First-principles data

optB88-vdW//rev-vdW-DF2 gives adsorbed SiCl + adsorbed H → adsorbed HCl + adsorbed Si over Mo(111) (remark: the same calculation in rev-vdW-DF2 missed its lab check; probably too high; only an estimate, as no saddle converged; a reactant or product has no intact minimum) an activation barrier from the separately adsorbed reactants of 1.33 eV.

r²SCAN+rVV10//rev-vdW-DF2 gives the reaction Ru(Me-amd)2* + H* → Ru(Me-amd)* + HMe-amd* on Ru(0001) (HMe-amd: N,N'-dimethylacetamidine, Me-amd: N,N'-dimethylacetamidinate) (remark: the same calculation in rev-vdW-DF2 missed its lab check; the path may rise further; a much lower path may exist; only an estimate, as no saddle converged) an activation barrier from the separately adsorbed reactants of 1.37 eV.